Simulation summary

At the r2SCAN meta-GGA level, Pd$_{8}$FeCr$_{2}$ (space group #12) shows a mean Bader basin volume (Cr) of 10.8 Å³, a mean Bader basin volume (Fe) of 10.9 Å³ and a mean Bader basin volume (Pd) of 16.0 Å³.